DFT results

At the r2SCAN+rVV10 level, KYTe2 (R-3m) shows a K/G of 1.58, a longitudinal elastic wave velocity (vl) of 3.61 km s⁻¹, a transverse elastic wave velocity vt of 2.12 km s⁻¹, a vm of 2.35 km s⁻¹, a Debye temperature (ΘD) of 214 K and a minimum lattice thermal conductivity of 0.41 W m-1 K-1.

According to r2SCAN+U, CuCoTeO6 (Pc) has a K/G of 1.84, a longitudinal elastic wave velocity (vl) of 7.34 km s⁻¹, a transverse elastic wave velocity vt of 4.12 km s⁻¹, a vm of 4.59 km s⁻¹, a Debye temperature (ΘD) of 634 K and a minimum lattice thermal conductivity of 1.9 W m-1 K-1.